Computed values

Within DFT-PBE, Ta6C2N [No. 149] (biaxial ε∥ = +1.5%, (0001) plane) is found to have a near-Fermi-level density of states (DOS, window half-width ≈ 0.2 eV) of 0.335 states/eV per atom, an E_strain of 9.212 meV per atom and a mean in-plane normal stress in the tension-positive convention of 6.952 GPa. Within DFT-PBEsol, TiN (-0.75% [110] uniaxial strain) is found to have a lowest zone-center optical phonon frequency (negative if imaginary) of 532.0 cm^-1. Within DFT-PBEsol, WCO4 [No. 216] (under an applied pressure of 1.5 GPa) is found to have a volume per atom of 17 Å^3/atom. Within DFT-PBEsol, ordered SrHf0.5Ti0.5O3 [No. 25] is found to have a lattice constant a of 4.011 Å, a lattice parameter b of 7.932 Å, a length of lattice vector c of 4.058 Å, a density ρ of 6.400 g cm⁻³, a mean nearest-neighbour distance of 2.087 Å and a shortest Ti–neighbor distance in the first coordination shell of 1.838 Å. ordered W0.5Mo0.5O3 [No. 99] was studied in DFT-PBEsol, where its formation energy from the elements equals -2.1 eV/atom. CdHg5Te6 [C2] (+2% biaxial strain in the (001) plane) was studied in DFT-PBE, where its lattice constant a equals 22.43 Å, its lattice parameter b equals 4.931 Å, its length of lattice vector c equals 7.890 Å, its density ρ equals 7.511 g cm⁻³, its mean nearest-neighbour distance equals 2.746 Å and its shortest Cd–neighbor distance in the first coordination shell equals 2.841 Å. Within DFT-PBEsol, a sheet of InGaSe2 (+2% uniaxial strain along a shortest lattice vector, other dimensions held) (remark: doubtful) is found to have an electron affinity (EA) of 4.6 eV. HgZnBiI [No. 156] was studied in PET-MAD-S 1.6+D3(BJ) (machine-learned potential), where its formation energy from the elements equals -0.2 eV/atom. 6H-SiC (P63mc configuration 1 prior to optimization) was studied in GFN1-xTB (tight binding), where its energy relative to the P3m1 phase equals 2.00 meV per atom. GaTe [No. 194] (constrained to the GaSe lattice) was studied in PBE+D3(BJ), where its near-Fermi-level density of states (DOS, window half-width ≈ 0.2 eV) equals 0.048 states/eV per atom. ordered CoGe0.4Si0.6 [No. 123] (under an applied pressure of 4 GPa) was studied in DFT-PBEsol, where its near-Fermi-level density of states (DOS, window half-width ≈ 0.2 eV) equals 0.628 states/eV per atom, its spin polarisation near the Fermi level equals -25.86 % and its largest atomic spin magnetic moment equals 0.534 Bohr magnetons. TaVSe5 [No. 107] (under an applied pressure of 4 GPa) was studied in SCAN, where its near-Fermi-level density of states (DOS, window half-width ≈ 0.2 eV) equals 0.569 states/eV per atom.